Computed values

triclinic copper(II) triflate (CuC₂S₂O₆F₆) in P1̄ was studied in r²SCAN+rVV10 shifted to the HSE06 gap, where its threshold energy for direct absorption of 1 per micrometer equals 4.11 eV, its computed absorption onset energy minus bandgap equals 0.03 eV, its threshold energy for direct absorption of 10 per micrometer equals 5.10 eV, its 589 nm absorption coefficient due to k-conserving transitions equals 0.00 per μm and its ideal solar conversion efficiency of a 0.5 micron thick PV cell without phonon-assisted absorption equals 0.0 %. Within r²SCAN shifted to the HSE06 gap, RbNaPtF6 in P312 is found to have a threshold energy for direct absorption of 1 per micrometer of 5.17 eV, a computed absorption onset energy minus bandgap of 0.06 eV, a threshold energy for direct absorption of 10 per micrometer of 7.70 eV, a 589 nm absorption coefficient due to k-conserving transitions of 0.00 per μm and an ideal solar conversion efficiency of a 0.5 micron thick PV cell without phonon-assisted absorption of 0.0 %. Within r²SCAN+rVV10 shifted to the HSE06 gap, C4H8F4O2Te in C2/c is found to have a threshold energy for direct absorption of 1 per micrometer of 5.31 eV, a computed absorption onset energy minus bandgap of 0.02 eV, a threshold energy for direct absorption of 10 per micrometer of 5.52 eV, a 589 nm absorption coefficient due to k-conserving transitions of 0.00 per μm and an ideal solar conversion efficiency of a 0.5 micron thick PV cell without phonon-assisted absorption of 0.0 %. monoclinic At2 Hg1 O2 Sr2 in C2/m was studied in r²SCAN+rVV10 shifted to the HSE06 gap, where its threshold energy for direct absorption of 1 per micrometer equals 3.45 eV, its computed absorption onset energy minus bandgap equals 0.53 eV, its threshold energy for direct absorption of 10 per micrometer equals 4.17 eV, its 589 nm absorption coefficient due to k-conserving transitions equals 0.00 per μm and its ideal solar conversion efficiency of a 0.5 micron thick PV cell without phonon-assisted absorption equals 1.2 %.